Formula, Case, Functional, Remark, s-orbital spin population in the atom's PAW sphere [electrons], α minus β p-electron population in the atom's PAW sphere [electrons], l = 2 spin population in the atom's PAW augmentation sphere [electrons]
am-InGaZnO₄, "Zn atom (neighbours O at 1.87, 1.99, 1.99 and 2.07 Å; nearest metal Ga at 2.93 Å; 2.57 Å from the defect) at interstitial H (charge 0; as H on metal; nearest metals Zn at 2.0 Å, Ga at 2.5 Å, Zn at 2.6 Å, Ga at 2.8 Å and Ga at 3.2 Å)", DFT (r2SCAN), a learned potential made the glass; the structure isn't a minimum in HSE06; this form is never the stable one in HSE06, -0.003, -0.002, 0.002